First-principles data

1. Fe7Si [I4/mmm]: HISS N(E) within ~0.2 eV of E_F 0.324 states/eV per atom, DOS spin polarization near E_F -32.71 %, largest local spin magnetic moment μ_spin 2.960 μ_B